We ran r²SCAN on hexagonal MgAuY [P6̄2m] and found that its theoretical density is 7.744 g cm⁻³, its average nearest-neighbor distance is 2.870 Å, its a-axis length is 7.222 Å, its lattice constant c is 4.418 Å and its average bond length from Au to its 6 closest atoms is 2.920 Å.

When triclinic GaAlSc₈N₁₀ [P1̄] is calculated with GGA-PBE, the theoretical density is 4.462 g cm⁻³, the average nearest-neighbor distance is 2.198 Å, the a-axis length is 5.449 Å, the unit-cell parameter b is 6.306 Å, the lattice constant c is 7.087 Å and the average bond length from Al to its 6 closest atoms is 2.160 Å.

When cubic Ti₃ZrSr₄O₁₂ [Im3̄m] is calculated with GGA-PBE, the theoretical density is 5.048 g cm⁻³, the average nearest-neighbor distance is 2.140 Å, the a-axis length is 7.997 Å, the average bond length from Ti to its 6 closest atoms is 1.978 Å and the average bond length from Zr to its 6 closest atoms is 2.062 Å.

We ran r2SCAN+D3(BJ) on orthorhombic MoTiW₂Se₈ [Pmm2] and found that its theoretical density is 7.610 g cm⁻³, its average nearest-neighbor distance is 2.529 Å, its a-axis length is 3.329 Å, its unit-cell parameter b is 12.89 Å, its lattice constant c is 5.813 Å and its average bond length from Mo to its 6 closest atoms is 2.537 Å.

We ran GGA-PBEsol on monoclinic Ca₂BrCl₃ [Pm] and found that its theoretical density is 2.590 g cm⁻³, its average nearest-neighbor distance is 2.745 Å, its a-axis length is 6.276 Å, its unit-cell parameter b is 4.170 Å, its lattice constant c is 6.531 Å and its conventional-cell β is 92.20 °.

We ran GGA-PBE on orthorhombic SiSe₂ (silicon diselenide) [Fdd2] and found that its theoretical density is 3.255 g cm⁻³, its average nearest-neighbor distance is 2.307 Å, its a-axis length is 11.27 Å, its unit-cell parameter b is 23.48 Å, its lattice constant c is 8.610 Å and its average bond length from Si to its 4 closest atoms is 2.312 Å. Experiment gives SiSe2 (Ibam) a density of 3.65 g/cm³.

We ran GGA-PBEsol on GeO2 [P43212] and found that its theoretical density is 3.893 g cm⁻³, its average nearest-neighbor distance is 1.754 Å, its a-axis length is 4.983 Å, its lattice constant c is 7.190 Å and its average bond length from Ge to its 4 closest atoms is 1.756 Å. When it is measured, a = 4.99, c = 7.06 Å (α-cristobalite type). When GeO2 (rutile, P42/mnm) is measured, the density is 6.28 g/cm³ (298 K).

We ran GGA-PBEsol on orthorhombic ZrGe₂O₆ [C222] and found that its theoretical density is 3.170 g cm⁻³, its average nearest-neighbor distance is 1.764 Å, its a-axis length is 5.452 Å, its unit-cell parameter b is 10.23 Å, its lattice constant c is 6.243 Å and its average bond length from Ge to its 4 closest atoms is 1.744 Å.

We ran r2SCAN+D3(BJ) on monoclinic Al₈Te₃Se₃S₂ [Pm] and found that its theoretical density is 3.535 g cm⁻³, its average nearest-neighbor distance is 2.460 Å, its a-axis length is 6.608 Å, its unit-cell parameter b is 3.826 Å, its lattice constant c is 16.72 Å and its conventional-cell β is 90.79 °.

When SrCaSnPbO6 [I-4] is calculated with GGA-PBEsol, the theoretical density is 6.700 g cm⁻³, the average nearest-neighbor distance is 2.159 Å, the a-axis length is 5.698 Å, the lattice constant c is 8.391 Å, the average bond length from Sn to its 6 closest atoms is 2.057 Å and the average bond length from Pb to its 6 closest atoms is 2.152 Å.

We ran GGA-PBE on Cs2RbSn3Br9 [P-3m1] and found that its theoretical density is 3.877 g cm⁻³, its average nearest-neighbor distance is 3.181 Å, its a-axis length is 8.324 Å, its lattice constant c is 10.18 Å, its average bond length from Cs to its 12 closest atoms is 4.166 Å and its average bond length from Rb to its 12 closest atoms is 4.149 Å.

When orthorhombic WTa₂Hf₂C₅ [Imm2] is calculated with GGA-PBEsol, the theoretical density is 14.21 g cm⁻³, the average nearest-neighbor distance is 2.224 Å, the a-axis length is 3.166 Å, the unit-cell parameter b is 4.486 Å, the lattice constant c is 15.85 Å and the average bond length from Ta to its 6 closest atoms is 2.237 Å.